| formula | space group | case | theory | remark | result |
|---|---|---|---|---|---|
| adsorbate-free Ru(0001) | - | C atom (bonded to 3 H and N; one of 8 alike) of intact adsorbed Ti(NMe2)4, coverage = 0.99/nm2 | r2SCAN on r2SCAN+rVV10 geometries | - | Bader charge of C (ground state) 0.29 e; Bader charge of C (with the core hole, counting its charge) -0.81 e; adsorbate's gain of Bader electrons with the core hole (which overstates the charge transfer) 0.60; range of the initial-state C 1s shifts over the like atoms (highest less lowest) 0.52 eV |
| monoclinic ZrO2 | P21/c | C on O's site next to C on O's site, charge -2, on the O site with 4 Zr at 2.15 to 2.27 Å and the O site with 3 Zr at 2.05 to 2.16 Å, atom: C with 1 C at 1.52 Å and 4 Zr at 2.14 to 2.73 Å, part of the defect | r²SCAN | - | Bader charge of C (ground state) -1.30 e |
| clean (0001) face of Al$_{2}$O$_{3}$ in the alpha phase | - | C atom (bonded to 3 H and N; one of 2 alike) of intact adsorbed SiMe3(NMe2), coverage = 0.73/nm2 | r2SCAN on r2SCAN+rVV10 geometries | - | Bader charge of C (ground state) 0.28 e; Bader charge of C (with the core hole, counting its charge) -0.81 e; adsorbate's gain of Bader electrons with the core hole (which overstates the charge transfer) 0.09 |
| α-cristobalite SiO2(101) with 4.9 single silanols per nm² | - | C atom (in C6H15HfN2; bonded to 3 H and C; 2.5 Å above the adsorbate-free surface's top heavy atom) of the adsorbed product of the step O-Hf(NEtMe)3* → O-Hf(NEtMe)(NMeCHMe)* + HNEtMe (earlier: Hf(NEtMe)4 binds at O-H and loses NEtMe as HNEtMe), coverage 0.61 per nm² | r2SCAN on r2SCAN+rVV10 geometries | the product may have lower forms | Bader charge of C (ground state) 0.03 e; Bader charge of C (with the core hole, counting its charge) -1.08 e; adsorbate's gain of Bader electrons with the core hole (which overstates the charge transfer) 0.09 |